ferroelectric LiNbO3 [R3c], Sr on Nb's site by DFT-r2SCAN => Bader charge of the Sr atom in charge state +3 1.67 e, Bader charge of the Sr atom in charge state +1 1.64 e, Bader charge of the Sr atom in charge state -1 1.61 e, Bader charge of the Sr atom in charge state -3 1.59 e